Calculated properties

transition-state theory on optB88-vdW//r²SCAN+rVV10 run on bare Cu(111) surface, H2 adsorbed on a full inhibitor layer of methanethiol (bound by MeSH → CH3S* + ½ H2; 6.1 per nm²), 10 Pa gas pressure, 1.48 nm² cell (remark: r2SCAN+rVV10 missed its lab check on layers' densities and losses) finished: log10(equilibrium coverage) of the molecularly adsorbed species at 250 °C, as a fraction of sites and with reactions neglected = -7.7
transition-state theory on rev-vdW-DF2//r²SCAN+rVV10 run on bare Ru(0001) surface, tetrakis(ethylmethylamido)hafnium adsorbed on a full inhibitor layer of trimethoxy(propyl)silane (bound by Si(nPr)(OMe)3 → SiC6H15O3* + ½ H2; 1.9 per nm²), less one molecule per cell,, 10 Pa gas pressure, 1.57 nm² cell (remark: not checked against measurements; the inhibitors move aside, over an unknown barrier; with estimated vibrations) finished: log10(equilibrium coverage) of the molecularly adsorbed species at 250 °C, as a fraction of sites and with reactions neglected = -3.6
transition-state theory on optB88-vdW//r²SCAN+rVV10 run on bare W(110) surface, tetrakis(dimethylamido)hafnium adsorbed on a full inhibitor layer of bis(dimethylamino)dimethylsilane (bound by SiMe2(NMe2)2 → SiC4H12N* + C2H6N*; 1.3 per nm²), 10 Pa gas pressure, 1.48 nm² cell (remark: not checked against measurements; with estimated vibrations) finished: log10(equilibrium coverage) of the molecularly adsorbed species at 250 °C, as a fraction of sites and with reactions neglected = -7.2
transition-state theory on optB88-vdW//r²SCAN+rVV10 run on TiN(111), with a full layer of O in the places of the next N, and H on one O in three, (cyclopentadienyl)tris(dimethylamido)hafnium adsorbed, 0.93 nm² cell, gas at 10 Pa (remark: not checked against measurements; crowded by its periodic images) finished: log10(equilibrium coverage) of the molecularly adsorbed species at 250 °C, as a fraction of sites and with reactions neglected = -2.3
transition-state theory on HSE06-D3(BJ)//r²SCAN+rVV10 run on amorphous SiO2 with 4.1 OH per nm², SiHCl3 adsorbed, 1.45 nm² cell, gas at 10 Pa (remark: not checked against measurements; one patch of a glass that a learned potential made; the slab has a lower form) finished: log10(equilibrium coverage) of the molecularly adsorbed species at 250 °C, as a fraction of sites and with reactions neglected = -5.3
transition-state theory on rev-vdW-DF2//r²SCAN+rVV10 run on amorphous Si3N4 with 4.3 NH2 and 4.3 NH per nm², H2 adsorbed on a full inhibitor layer of trichloro(propyl)silane (bound by Si(nPr)Cl3 + H* → SiC3H7Cl2* + HCl; 2.6 per nm²), 1.16 nm² cell, gas at 10 Pa (remark: r2SCAN+rVV10 missed its lab check on layers' densities and losses; one patch of a glass that a learned potential made; the slab has a lower form) finished: log10(equilibrium coverage) of the molecularly adsorbed species at 250 °C, as a fraction of sites and with reactions neglected = -7.9
transition-state theory on ωB97M-V//r²SCAN+rVV10 run on amorphous Al2O3 with 7.2 OH per nm², (1,3-cyclohexadiene)(p-cymene)ruthenium adsorbed, 1.11 nm² cell, gas at 10 Pa (remark: not checked against measurements; includes a surface proton's move; one patch of a glass that a learned potential made; the slab has a lower form) finished: log10(equilibrium coverage) of the molecularly adsorbed species at 250 °C, as a fraction of sites and with reactions neglected = -2.0
transition-state theory on r²SCAN+rVV10 run on bare Mo(110) surface, tetrakis(dimethylamido)molybdenum adsorbed on a full inhibitor layer of acetylacetone (enol) (bound by Hacac → C5H7O2* + ½ H2; 3.3 per nm²), 10 Pa gas pressure, 1.54 nm² cell (remark: not checked against measurements; with estimated vibrations) finished: log10(equilibrium coverage) of the molecularly adsorbed species at 250 °C, as a fraction of sites and with reactions neglected = -8.6